1. Cs2ZrI6 (Fm-3m): r2SCAN (remark: doubtful) m_e* 1.26 m₀
2. Ta₂W₃ (No. 69), -2% strain applied along the [100] axis: PET-OMat-S (machine-learned potential) strain energy per atom 6.017 meV atom⁻¹, uniaxial tensile stress (negative in compression) -5.742 GPa